When the reaction Ru(C2H5)Cp(CO)2* + O* → Ru(C2H4)Cp(CO)2* + OH* on Ru(0001) precovered with 5.0 O per nm² (1.59 nm² cell) is calculated with RPBE//rev-vdW-DF2, the activation energy relative to the separately adsorbed reactants is 2.03 eV.
When the hydrogen-transfer step CH3CH2OH* + Me-amd* → CH3CH2O* + HMe-amd* over Rh(111) (HMe-amd: N,N'-dimethylacetamidine, Me-amd: N,N'-dimethylacetamidinate) is calculated with rev-vdW-DF2 (remark: this method missed its lab check), the activation energy relative to the separately adsorbed reactants is 0.19 eV.
We ran optB88-vdW//rev-vdW-DF2 on hydrogen abstraction from HCOOH* by acac*, yielding HCOO* and Hacac*, on Mo(111) (Hacac: acetylacetone (enol), acac: acetylacetonate) (remark: the same calculation in rev-vdW-DF2 missed its lab check) and found that its activation energy relative to the separately adsorbed reactants is 0.75 eV.
We ran RPBE//rev-vdW-DF2 on the reaction Zn(C2H5)* + IrF6* → Zn(C2H5)F* + IrF5* on Ir(111) (remark: a lower minimum lies just before the saddle) and found that its activation energy relative to the separately adsorbed reactants is 1.01 eV.